DFT results

1. IrHf2NbO8 in Cmm2: r2SCAN meta-GGA average volume per atom 11.9 Å3/atom